{"compound": "Zr3GeO8", "space_group": "I-42m", "system": "Sb on Ge's site", "method": "hybrid DFT (HSE06)", "transition level ε(+/−) measured from the VBM [eV]": 3.99, "transition level ε(+/−) measured down from the CBM [eV]": 1.73}
{"compound": "Rb2In2(Te4O10)(TeO3)2", "space_group": "P-1", "system": "hydrogen interstitial (H_i)", "method": "r2SCAN with HSE06 band edges", "transition level ε(+/0) measured from the VBM [eV]": 2.84, "transition level ε(+/0) measured down from the CBM [eV]": 1.47}
{"compound": "orthopyroxene magnesium metagermanate", "system": "antisite germanium on the magnesium sublattice (Ge_Mg), direct coordinates 0.15 0.12 0.16, Wyckoff symbol 8c", "method": "r2SCAN with HSE06 band edges", "remark": "further charges may be stable", "transition level ε(2+/0) measured from the VBM [eV]": 3.58, "transition level ε(2+/0) measured down from the CBM [eV]": 1.42}
{"compound": "Sr3SnAs4", "space_group": "Pnma", "system": "arsenic-site carbon (C_As), on the 8d position, fractional coordinates 0.13, 0.53, 0.96", "method": "r2SCAN+rVV10 with HSE06 band edges", "transition level ε(+/0) measured from the VBM [eV]": 0.27, "transition level ε(+/0) measured down from the CBM [eV]": 0.88, "transition level ε(0/−) measured from the VBM [eV]": 0.30, "transition level ε(0/−) measured down from the CBM [eV]": 0.85}